gaseous W(OH)4, name: tetrahydroxotungsten / binary-encounter-Bethe (BEB) theory on G0W0 levels//ωB97X-D3(BJ) (remark: not checked against measurements) / total electron-impact ionization cross section at 50 eV: 13.2 Å² / total electron-impact ionization cross section at 70 eV: 14.2 Å² / total electron-impact ionization cross section at 100 eV: 14.2 Å² / total electron-impact ionization cross section at 200 eV: 11.8 Å² / total electron-impact ionization cross section at 500 eV: 7.23 Å² / total electron-impact ionization cross section at 1000 eV: 4.46 Å²
amorphous InGaZnO_x (In/Ga/Zn molar ratio 1/2/1), O atom (bonded to 2 Ga and 1 Zn at 1.84 to 1.88 Å), defect-free, quenched sample 8 / r²SCAN (remark: such values missed their lab check; a learned potential made the glass) / quadrupole coupling C_Q of ¹⁷O: 5.99 MHz / field-gradient asymmetry η: 0.30
pristine monoclinic HfO2(-111), O atom (in C3H9OSi; bonded to Si, and to Hf of the surface) of reacted SiMe3(OH) (split into C3H9OSi (on Hf) and H (on O)), coverage 0.76 per nm² / HSE06 ΔSCF on r2SCAN+rVV10 geometries (remark: not checked against measurements; other products may be lower) / core-level O 1s binding-energy shift (relative to O bonded to H and Si in gaseous SiMe3(OH)): -2.93 eV
In-Zn-O in the amorphous phase (In:Zn at. ratio 5:1), O atom (bonded to 4 In at 2.06 to 2.46 Å), defect-free, quenched sample 5 / r²SCAN (remark: such values missed their lab check; a learned potential made the glass) / quadrupole coupling C_Q of ¹⁷O: -3.24 MHz / field-gradient asymmetry η: 0.85
adsorbate-free Ru(0001), band of the C-C stretch of CH3 bonded to C (the lower in wavenumber of 2 such; one mode per cell) at the reacting site after the step AlMe2(OiPr) → AlMe(OiPr)* + Me*, 1.0 nm² cell / GGA-PBEsol (remark: not checked against measurements; the product may have lower forms) / infrared intensity (per cell, field normal to the surface): 3.7 km/mol
gaseous BH2(CF3), name: (trifluoromethyl)borane / binary-encounter-Bethe (BEB) theory on Hartree-Fock orbitals with an ωB97M-V threshold (remark: this method missed its lab check) / peak total electron-impact ionization cross section: 6.50 Å²
SiHCl3* ⟶ SiHCl2* + Cl* on a 8.7 nm⁻² Cl-precovered, Si-terminated NiSi2(111) surface, 1.15 nm² cell / harmonic transition-state theory on r2SCAN+rVV10//rev-vdW-DF2 (remark: the same calculation in rev-vdW-DF2 missed its lab check on clean surfaces' barriers; the barrier may be too high, as the path starts above the reactants' lowest state; the surface itself rearranges; the layer rearranges into a higher form than its reference, and a lower one may exist) / log10 of the reaction probability per collision from the gas (300 °C, if the layer doesn't block it): -29.5
Si(110):H (1 H per top Si), etch step (*Si)(*SiH)2Si• + SF6(g) → (*Si)(*SiH)2SiF + SF5(g) (the dangling bond taking F from SF6), 1.25 nm² cell / transition-state theory on HSE06-D3(BJ)//r2SCAN+rVV10 (remark: this method missed its lab check on barriers; semilocal DFT tends to lower or remove radicals' barriers) / log10 of the rate of crossing the barrier in s⁻¹ (from the gas at 1 Torr, per free site, 25 °C): -2.5 / log10 of the rate of crossing the barrier in s⁻¹ (from the gas at 1 Torr, per free site, 250 °C): 0.2 / log10 of the rate of crossing the barrier in s⁻¹ (from the gas at 1 Torr, per free site, 600 °C): 1.8 / log10 of the rate constant of crossing the barrier in s⁻¹ (from the adsorbed state, 25 °C): 5.3 / log10 of the rate constant of crossing the barrier in s⁻¹ (from the adsorbed state, 250 °C): 8.8